First-principles data

Crystal & Case & Theory & Remark & Result \\
\hline
amorphous InGaZnO4 with 6.9 OH per nm² & C atom (in C8H18N2W; bonded to N and 3 C; one of 2 alike) of the adsorbed product of the step O-H* + O-W(NtBu)2(NMe2)* → (O)2W(NtBu)2* + HNMe2 (earlier: W(NtBu)2(NMe2)2 binds at O-H and loses NMe2 as HNMe2), coverage 0.86 per nm² & r²SCAN+rVV10 & one small patch, and a learned potential made the glass; the surface is metastable, as it has a lower form; the product may have lower forms & interatomic distance between bonded C and N atoms 1.44 Å; d_C-C 1.53 Å; vertical offset Δz from the highest non-H atom of the pre-adsorption surface 2.2 Å \\
cubic boron nitride & $\mathrm{C_{B}}$-$\mathrm{V_{B}}$, charge state -2, Cs symmetry & r2SCAN & - & smallest bond length r(C–N) at the defect centre 1.391 Å; net μ$_{spin}$ 0 μB \\